First-principles data

According to PBEsol, Re segregated at the Σ9 (221)[1-10] symmetric tilt grain boundary in bcc Mo (solute coverage of one atom per 0.89 nm²) (remark: the same calculation in r2SCAN missed its lab check) has a segregation energy from a substitutional site in bulk Mo (negative if bound) (most stable site) of -0.48 eV.